{"formula": "reaction Hf(NH2)CpCl3* → Hf(HCl)Cp(NH)Cl2* on Hf/N-terminated HfN(100)", "xc": "rev-vdW-DF2", "remark": "this method missed its lab check; the path's real top is probably higher; probably too high; only an estimate, as no saddle converged", "activation barrier relative to the adsorbed reactant [eV]": 2.54}
{"formula": "transfer of one C atom from CHC* to the Si/Ti-terminated C54-TiSi₂(131) surface (axes a < b < c) to give CH* and C*", "xc": "r2SCAN+rVV10//rev-vdW-DF2", "remark": "the same calculation in rev-vdW-DF2 missed its lab check", "activation barrier relative to the adsorbed reactant [eV]": 1.41}
{"formula": "the reaction CHC* → CH* + C* on Ru/Si-terminated CsCl-type RuSi(110) precovered with 14.4 Si per nm²", "case": "0.97 nm² cell", "xc": "r2SCAN+rVV10//rev-vdW-DF2", "remark": "the same calculation in rev-vdW-DF2 missed its lab check on clean surfaces' barriers; an adsorbed state may be short-lived; the surface itself rearranges", "activation barrier relative to the adsorbed reactant [eV]": 1.89}
{"formula": "loss of NH₃ from Ta(N(CH₃)₂)5(NH₃)* to give Ta(N(CH₃)₂)5* + NH₃* on N-terminated ε-TaN(101̄1)", "xc": "optB88-vdW//rev-vdW-DF2", "remark": "the same calculation in rev-vdW-DF2 missed its lab check", "activation barrier relative to the adsorbed reactant [eV]": 0.21}
{"formula": "the reaction SiClF2* → SiClF* + F* on Si-terminated HfSi(210) (axes b < c < a)", "xc": "RPBE//rev-vdW-DF2", "activation barrier relative to the adsorbed reactant [eV]": 0.28}
{"formula": "reaction Ir(CO)2* → Ir(CO)* + CO* on Si-terminated IrSi(011) (axes b < a < c) precovered with 15.3 Si per nm²", "case": "1.57 nm² surface supercell", "xc": "r2SCAN+rVV10//rev-vdW-DF2", "remark": "the same calculation in rev-vdW-DF2 missed its lab check on clean surfaces' barriers; the surface itself rearranges; the layer rearranges into a lower form than its reference; an adsorbed state may be short-lived; the barrier may be too high, as the path starts above the reactants' lowest state; the layer is metastable", "activation barrier relative to the adsorbed reactant [eV]": 1.03, "transition-state energy relative to the separately adsorbed products [eV]": 0.85}
{"formula": "reaction Al(N(CH3)2)3* → Al(N(CH3)2)2* + N(CH3)2* on Al/Ni-terminated NiAl(110) precovered with 3.0 (EtCp) per nm²", "case": "1.64 nm² surface supercell", "xc": "RPBE//rev-vdW-DF2", "remark": "it may split as it lands; the layer rearranges into a higher form than its reference, and a lower one may exist; the reactant is unbound in this method, so this means little", "activation barrier relative to the adsorbed reactant [eV]": 3.63}
{"formula": "reaction Rh(cod)(Cp)* → Rh(cod)* + (Cp)* on Rh(211)", "case": "cod: 1,5-cyclooctadiene", "xc": "r2SCAN+rVV10//rev-vdW-DF2", "remark": "the same calculation in rev-vdW-DF2 missed its lab check; an adsorbate's ring lies on the surface, and has nearly left its metal; the slab's lower magnetic state isn't used", "activation barrier relative to the adsorbed reactant [eV]": 0.31}
{"formula": "*N₂H₄ → *NH₂NH + *H on C₂H₅*-precovered Ru(101̄5), 5.9 C₂H₅* nm⁻²", "case": "1.35 nm² surface supercell", "xc": "rev-vdW-DF2", "remark": "this method missed its lab check on clean surfaces' barriers; the layer has a lower arrangement that the search missed; the barrier may be too high, as the path starts above the reactants' lowest state; the search may have missed a lower arrangement of the layer", "activation barrier relative to the adsorbed reactant [eV]": 0.79, "transition-state energy relative to that on the clean surface, both referenced to the gas phase [eV]": 1.16}
{"formula": "dissociation of adsorbed Ir(CH₂CHCH₂)₃ into adsorbed Ir(CH₂CHCH₂)₂(CH₂CCH₂) and H on H-precovered Ir(211) (5.5 H atoms per nm²)", "case": "1.82 nm² surface supercell", "xc": "RPBE//rev-vdW-DF2", "activation barrier relative to the adsorbed reactant [eV]": 0.84, "transition-state energy relative to that on the clean surface, both referenced to the gas phase [eV]": 1.57}
{"formula": "SiH₂Cl₂* → SiHCl₂* + H* on Ni/Si-terminated NiSi(111) with 2.6 preadsorbed PF₃ per nm²", "case": "1.16 nm² surface supercell", "xc": "optB88-vdW//rev-vdW-DF2", "remark": "the same calculation in rev-vdW-DF2 missed its lab check on clean surfaces' barriers; the barrier may be too high, as the path starts above the reactants' lowest state; the layer rearranges into a higher form than its reference, and a lower one may exist", "activation barrier relative to the adsorbed reactant [eV]": 0.77, "transition-state energy relative to the separately adsorbed products [eV]": 2.05, "transition-state energy relative to the gas-phase reactant [eV]": 0.28}
{"formula": "Cl loss from NiCl₂* to give NiCl* and Cl* on the Si-terminated (111) facet of NiSi₂ already carrying 15.6 Ni adatoms per nm²", "case": "1.15 nm² surface supercell", "xc": "rev-vdW-DF2", "remark": "this method missed its lab check on clean surfaces' barriers", "activation barrier relative to the adsorbed reactant [eV]": 0.42, "transition-state energy relative to the separately adsorbed products [eV]": 0.09, "transition-state energy relative to the gas-phase reactant [eV]": -3.20}
{"formula": "surface dissociation step CH₃CH(CH₃)NCCH₃* + * → CH₃CH(CH₂)NCCH₃* + H* on Co/Si-terminated CoSi₂(110)", "xc": "rev-vdW-DF2", "remark": "this method missed its lab check", "activation barrier relative to the adsorbed reactant [eV]": 0.86}
{"formula": "the reaction cyclo[CH2CH2CH2CH2CH2CH2]* → cyclo[CH2CH2CH2CH2CH2CH]* + H* on Si/Ti-terminated Ti5Si3(0001)", "xc": "rev-vdW-DF2", "remark": "this method missed its lab check; the program warned about an electronic state", "activation barrier relative to the adsorbed reactant [eV]": 0.44, "transition-state energy relative to the gas-phase reactant [eV]": -0.26}
{"formula": "the reaction CH2NH* → CH2N* + H* on Al-terminated Ni2Al3(10-11)", "xc": "RPBE//rev-vdW-DF2", "remark": "the surface itself rearranges", "activation barrier relative to the adsorbed reactant [eV]": 1.70, "transition-state energy relative to the gas-phase reactant [eV]": -0.33}
{"formula": "reaction EtCpH* → (EtCp)* + H* on Al/Ru-terminated RuAl(110)", "case": "EtCpH: 1-ethylcyclopentadiene", "xc": "optB88-vdW//rev-vdW-DF2", "remark": "the same calculation in rev-vdW-DF2 missed its lab check", "activation barrier relative to the adsorbed reactant [eV]": 0.58, "transition-state energy relative to the gas-phase reactant [eV]": -1.47}